DFT results

Crystal	Symmetry	Method	Bulk modulus [GPa]
HfZrCN	P3m1	PET-MAD-S 1.6 (machine-learned potential)	222